Simulation summary

We ran r2SCAN on Ca_Al-H_i in alpha-aluminum(III) oxide (R-3c) (charge state 0) (remark: such values missed their lab check, which had only other elements) and found that its initial-state chemical shift of the Al 2p binding energy with respect to the defect-free host, averaged over 2 atoms located 2.0 Å from the center of the defect is 0.12 eV, its initial-state Al 2p core-level binding energy shift relative to the pristine crystal for an atom 2.7 Å from the defect center is 0.29 eV and its initial-state Al 2p core-level binding energy shift relative to the pristine crystal for an atom 3.8 Å from the defect center is 0.09 eV.
When Ge_Al-Hf_Al in wurtzite aluminium nitride (charge state -2) is calculated with r2SCAN (remark: such values missed their lab check, which had only other elements), the initial-state chemical shift of the Al 2p binding energy with respect to the defect-free host, averaged over 2 atoms located 2.7 Å from the center of the defect is -0.96 eV, the initial-state chemical shift of the Al 2p binding energy with respect to the defect-free host, averaged over 2 atoms located 2.9 Å from the center of the defect is -1.13 eV, the initial-state Al 2p BE shift vs. pristine bulk (one atom at 3.3 Å from the defect center, lower-valued of 2 distinct environments there) is -0.72 eV, the initial-state ΔE_B(Al 2p) w.r.t. perfect crystal (one atom at r = 3.3 Å from defect center, higher-valued of 2 site types at this r) is -0.66 eV and the initial-state Al 2p core-level binding energy shift relative to the pristine crystal for an atom 3.7 Å from the defect center is -0.97 eV.